Crystal & Symmetry & System & Theory & Surface energy [J/m2] \\
\hline
MgZn2SeTe2 & Imm2 & (010) surface, 8.6 Å film & PBEsol & 0.38 \\